| compound | space group | system | method | remark | specific surface energy [J/m²] |
|---|---|---|---|---|---|
| Cu3Nb7O19 | P63/m, No. 176 | (10-10)-oriented surface | r²SCAN | may be polar | 0.92 |